{"formula": "Si(100)-(2×1) surface with every surface dimer terminated by one Cl per atom", "case": "etch step (*Si)2(*SiCl)Si• + IF5(g) → (*Si)2(*SiCl)SiF + IF4(g) (the dangling bond taking F from IF5), periodic surface cell, 1.18 nm² in area", "xc": "HSE06-D3(BJ)//r2SCAN+rVV10", "remark": "not checked against measurements", "energy of adsorption before the reaction step (negative if bound) [eV]": -0.30, "energy change of reaction, separated reactants to products after desorption [eV]": -1.72}